According to r2SCAN, Pt2GaGe3 in P-4m2 has a net magnetic moment μ of 0.00 μB/atom.
At the HSEsol level, MgCd3Si4As8 in P1 shows a net magnetic moment μ of 0.00 μB/atom.